DFT results

With r²SCAN, we obtain for an O atom (bonded to 3 Ga; 2.73 Å from the defect) at an O vacancy (charge 0; the missing O was bonded to 1 In, 2 Ga and 1 Zn; nearest metals In at 1.6 Å, Zn at 2.0 Å, Ga at 2.3 Å, Ga at 2.5 Å and Ga at 2.8 Å) in amorphous InGaZnO4 (remark: such values missed their lab check; a learned potential made the glass) a ¹⁷O quadrupolar coupling constant C_Q of 5.63 MHz and an EFG asymmetry parameter η of 0.23. With r²SCAN, we obtain for an O atom (bonded to 1 In, 1 Ga and 2 Zn; 3.45 Å from the defect) at interstitial H (charge -1; as a hydroxyl; nearest metals Zn at 2.4 Å, Zn at 2.6 Å, In at 2.7 Å, In at 2.7 Å and Zn at 2.8 Å) in non-crystalline In–Ga–Zn oxide with [In]:[Ga]:[Zn] = 2:1:3 (remark: such values missed their lab check; a learned potential made the glass; it may ionize in a larger cell; metals trap two of the electrons, and in HSE06 such forms are almost never as stable as charge +1; includes a lasting rearrangement of the glass) a ¹⁷O quadrupolar coupling constant C_Q of 3.51 MHz and an EFG asymmetry parameter η of 0.65. With HSE06 on r2SCAN geometries, we obtain for an O atom (bonded to 1 In and 3 Zn; 2.99 Å from the defect) at an O vacancy (charge 0; the missing O was bonded to 2 In and 2 Zn; nearest metals Zn at 2.1 Å, In at 2.3 Å, Zn at 2.3 Å, In at 2.5 Å and Zn at 2.9 Å) in non-crystalline In–Ga–Zn oxide with [In]:[Ga]:[Zn] = 5:1:6 (remark: such values missed their lab check; a learned potential made the glass; it may ionize in a larger cell; the sign means little, as η is near 1) a ¹⁷O quadrupolar coupling constant C_Q of -2.39 MHz. With HSE06 on r2SCAN geometries, we obtain for an O atom (bonded to 2 Ga and 1 Zn; 2.91 Å from the defect) at an O vacancy holding two H (charge 0; as two H on metals; the missing O was bonded to 2 In and 1 Ga; nearest metals In at 1.8 Å, Ga at 1.8 Å, In at 2.3 Å, Ga at 3.1 Å and Ga at 3.2 Å) in non-crystalline In–Ga–Zn oxide with [In]:[Ga]:[Zn] = 1:3:2 (remark: such values missed their lab check; a learned potential made the glass) a ¹⁷O quadrupolar coupling constant C_Q of -4.28 MHz. With r2SCAN with semicore states, we obtain for an O atom (bonded to 2 In, 1 Ga and 1 Zn at 2.00 to 2.23 Å) in non-crystalline In–Ga–Zn oxide with [In]:[Ga]:[Zn] = 4:2:3 (no defects, quench #2) (remark: such values missed their lab check; a learned potential made the glass; the sign means little, as η is near 1) a ¹⁷O quadrupolar coupling constant C_Q of -2.17 MHz. With LAK on r2SCAN geometries, we obtain for an O atom (bonded to 1 In, 1 Ga and 2 Zn; 3.53 Å from the defect) at interstitial H (charge +1; as a hydroxyl; nearest metals Ga at 2.3 Å, In at 2.4 Å, Ga at 2.5 Å, Ga at 2.8 Å and In at 3.0 Å) in non-crystalline In–Ga–Zn oxide with [In]:[Ga]:[Zn] = 2:1:1 (remark: such values missed their lab check; a learned potential made the glass) a ¹⁷O quadrupolar coupling constant C_Q of 3.01 MHz. With LAK on r2SCAN geometries, we obtain for an O atom (neighbours In at 2.08 Å (which has 4 O), In at 2.09 Å (5 O), In at 2.63 Å (6 O); 3.28 Å from the defect) at an O vacancy (charge 0; the missing O was bonded to 3 In and 1 Ga; nearest metals In at 1.9 Å, In at 2.2 Å, In at 2.5 Å, Ga at 3.1 Å and Ga at 3.5 Å) in amorphous indium-gallium oxide (3:1 In:Ga) (remark: such values missed their lab check; a learned potential made the glass; it may ionize in a larger cell; includes a lasting rearrangement of the glass) a ¹⁷O quadrupolar coupling constant C_Q of 3.97 MHz and an EFG asymmetry parameter η of 0.46. With r²SCAN, we obtain for an O atom (bonded to 4 In; 3.44 Å from the defect) at an O vacancy (charge 0; the missing O was bonded to 2 In and 1 Ga; nearest metals In at 1.7 Å, In at 1.8 Å, Ga at 2.2 Å, In at 3.6 Å and Zn at 3.8 Å) in non-crystalline In–Ga–Zn oxide with [In]:[Ga]:[Zn] = 10:1:1 (remark: such values missed their lab check; a learned potential made the glass; it may ionize in a larger cell) a ¹⁷O quadrupolar coupling constant C_Q of -2.98 MHz and an EFG asymmetry parameter η of 0.11.